Computed values

compound	symmetry	functional	remark	formation energy [eV per atom]
orthorhombic La₄N₂Te₃	Pnnm, orthorhombic	vdW-DF-cx	doubtful: it includes the strain energy of another functional's geometry	-1.7
orthorhombic EuPtAlGa₂	Imm2, orthorhombic	PBEsol	-	-0.8
CoNiSi4	R-3m	r²SCAN	doubtful: it includes the strain energy of another functional's geometry	-0.4
ZnSnPAs	Pmm2	MACE-MPA-0 (machine-learned potential)	-	-0.2
monoclinic ordered InGa₀.₅Al₀.₅O₃	Cm, monoclinic	PBE	-	-1.9
orthorhombic PbAu₂ZrSe₄	Imm2, orthorhombic	MACE-MPA-0 (machine-learned potential)	doubtful: it relaxed to a cell whose proportions differ from the given one's by over 8%	-0.4
trigonal Cu₂AuIn₂	P3m1, trigonal	rev-vdW-DF2	doubtful: it includes the strain energy of another functional's geometry	-0.1
hexagonal B₂NP	P6̄m2, hexagonal	MS2	doubtful: it includes the strain energy of another functional's geometry	0.2
tetragonal WGeSi	I4mm, tetragonal	PET-MAD-S 1.6 (machine-learned potential)	-	-0.1
tetragonal LiCuF₂	P4/mmm, tetragonal	PBE	-	-1.8
monoclinic NbW₄	C2/m, monoclinic	LDA	-	-0.1
tetragonal SbTiO₃	P4mm, tetragonal	rev-vdW-DF2	not the ground state	-2.2
rhombohedral Si₂CGe	R3m, rhombohedral	r²SCAN	doubtful: it includes the strain energy of another functional's geometry	0.4
TiPt2NiSi4	Pm	r²SCAN	doubtful: it includes the strain energy of another functional's geometry	-0.5
tetragonal SrCa₆Ge	P4/mmm, tetragonal	SevenNet-0 (machine-learned potential)	-	-0.1
rhombohedral ordered In₀.₇₅Al₀.₂₅P	R3m, rhombohedral	PBE	doubtful: it includes the strain energy of another functional's geometry	-0.3